Computed values

LDA predicts that BiMnSbTe4 (space group R3m) has a mean atomic volume of 29.5 Å³ per atom. PBEsol predicts that intermetallic RuRh5 (space group C2/m) has a mean atomic volume of 13.5 Å³ per atom.